DFT results

CsRbSnI6 (F-43m) / PET-MAD-S 1.6 (machine-learned potential) (remark: doubtful: the cell and its end members may not have kept one structure) / mixing energy relative to Cs2SnI6 and Rb2SnI6 in the Fm-3m structure: 0.476 meV atom⁻¹